Calculated properties

When the Rh(PF₃)(a) → Rh(a) + PF₃(a) step on the Rh(111) slab with a pre-existing P adlayer of 6.0 atoms per nm² (1.01 nm² cell) is calculated with optB88-vdW//rev-vdW-DF2 (remark: the same calculation in rev-vdW-DF2 missed its lab check on clean surfaces' barriers; the barrier may be too high, as the path starts above the reactants' lowest state), the reaction barrier measured from the adsorbed reactant is 0.80 eV.

We ran r²SCAN on an O atom (bonded to 3 Ga; 3.15 Å from the defect) at interstitial H (charge +1; as a hydroxyl; nearest metals Ga at 2.4 Å, Ga at 2.5 Å, Ga at 2.7 Å, Ga at 3.0 Å and Ga at 3.5 Å) in amorphous Ga2O3 (remark: such values missed their lab check; a learned potential made the glass; includes a lasting rearrangement of the glass) and found that its ¹⁷O quadrupole coupling constant (C_Q) is 6.02 MHz and its EFG asymmetry parameter η is 0.25.

When the gas-phase dissociative ionization e⁻ + SiCl3(hmds) → SiCl2(hmds) + Cl⁺ + 2 e⁻ (hmds: bis(trimethylsilyl)amido) is calculated with PBE0-D3(BJ)//ωB97X-D3(BJ) (remark: not checked against measurements), the 0 K thermochemical threshold energy is 17.51 eV.

We ran r²SCAN on an O atom (bonded to 2 In and 1 Ga; 3.24 Å from the defect) at an O vacancy (charge 0; the missing O was bonded to 1 In and 2 Ga; nearest metals Ga at 1.6 Å, In at 1.7 Å, Ga at 2.2 Å, Zn at 2.9 Å and In at 3.1 Å) in amorphous mixed oxide of indium, gallium and zinc in the atomic proportions 2:3:1 (remark: not checked against measurements; a learned potential made the glass; with the core hole its sign may differ) and found that its initial-state ΔBE(O 1s) vs. the O mean in the defect-free film is -0.29 eV and its O 1s BE shift (initial state only, same atom, defective minus pristine) is -0.30 eV.

When a Zn-for-Y substitution in cubic yttria (on the Y site with 6 O neighbours at a mean 2.28 Å, net spin 1 μB at charge 0 and 0 μB at charge -1) is calculated with HSE06 (remark: the same atoms are lower as another defect), the acceptor ionization energy (-/0) is 1.07 eV and the E_c − ε(-/0) is 4.58 eV.

We ran DD-RSH-CAM on K on In's site in InAlP2 in P-4m2 and found that its zero-phonon line energy E_ZPL for capture of a hole by the defect with charge -2 is 1.30 eV, its E_rel (h⁺ capture at q = -2) is 0.33 eV, its mean phonon energy ħω for hole capture at q = -2 is 25 meV, its lower limit of the Huang-Rhys parameter for hole capture at q = -2 is 13.1, its ΔE_b (classical, nonradiative hole capture, q = -2) is 0.71 eV and its free-to-bound emission peak (radiative hole capture, initial q = -2) is 0.97 eV.

We ran r2SCAN ΔSCF on r2SCAN+rVV10 geometries on a surface Ti atom (bonded to 2 F and 4 O, and to O of the adsorbate; 1.5 Å below the adsorbate-free surface's top heavy atom) beside intact adsorbed EtOH on fluorinated anatase TiO2(101), with 5.2 terminal F and 5.2 bridging F per nm² (coverage 0.86 per nm²) (remark: its lab check passed, but had no case like this; its calibration, in a metal, may not carry over; less sure, as electrons probably drifted into a level that the hole pulls down; functionals disagree widely; less sure for a transition metal in a compound) and found that its Ti 2p3/2 core-level binding energy (CLBE, from the surface's pre-adsorption vacuum level, aligned to one measured peak) is 465.83 eV.

When an oxygen vacancy close to the interface between amorphous SiO₂ and (2̄01) β-Ga₂O₃ (5.1 Å into the amorphous SiO2 from interface 1, total charge +1, reaction: Si-H-Si → Si-Si + H on a nearby anion) is calculated with HSE06 + transition-state theory with a kT/h prefactor (remark: one path at one site in one model; the products have a lower arrangement; not checked against measurements), the log10 of the ZPE-corrected reverse rate constant in s⁻¹ at 125 °C is -6.6 and the log10 of the ZPE-corrected reverse rate constant in s⁻¹ at 400 °C is 1.6.

When the reaction CHCHN* → C2H2* + N* on Al-terminated Ni2Al3(10-11) is calculated with harmonic transition-state theory on rev-vdW-DF2 (remark: this method missed its lab check on barriers; the surface itself rearranges; a much lower path may exist), the log₁₀ of the forward rate constant k_f (s⁻¹) at 200 °C is 0.8, the log₁₀ of the forward rate constant k_f (s⁻¹) at 300 °C is 2.9, the log₁₀ of the forward rate constant k_f (s⁻¹) at 400 °C is 4.5 and the 300 °C reverse rate constant per site at unit coverages, log10(k/s⁻¹) is -7.4.

When interstitially incorporated Au in amorphous Zr₄₁Si₁₁N₄₈ (relaxed from the largest voids, mean over sites) is calculated with PBEsol on r2SCAN geometries (remark: the same calculation in r2SCAN missed its lab check; a learned potential made the glass; single hops understate the barrier to diffusion), the smallest single-jump activation barrier is 0.90 eV and the E_sol at the saddle point of the easiest hop, referenced to bulk Au is 1.21 eV.

We ran binary-encounter-Bethe (BEB) theory on G0W0 levels//ωB97X-D3(BJ) on gaseous WOS (name: oxosulfidotungsten) (remark: not checked against measurements; a ground state's spin is unsure; spin-contaminated) and found that its total electron-impact ionization cross section at 70 eV is 11.0 Å², its total electron-impact ionization cross section at 100 eV is 10.5 Å², its total electron-impact ionization cross section at 200 eV is 8.21 Å², its total electron-impact ionization cross section at 500 eV is 4.79 Å² and its total electron-impact ionization cross section at 1000 eV is 2.90 Å².

When the reaction Ge-Se + HCl → Ge-Cl + H-Se of one molecule with one Ge-Se bond in GeSe₂ in non-crystalline form (at one 2.38 Å bond picked as typical, with the attacked Ge bonded to 4 Se, and the leaving Se to 2 Ge at an angle of 80° to the bond, in the product) is calculated with r2SCAN+rVV10 (remark: a learned potential made the glass), the separation between the Ge under attack and the departing Se is 3.38 Å, the d(Ge–Cl) between the attacked atom and the Cl from the molecule is 2.19 Å, the separation between the incoming molecule's Cl and the transferred H is 4.58 Å and the distance between the leaving-group selenium and the transferring hydrogen is 1.48 Å.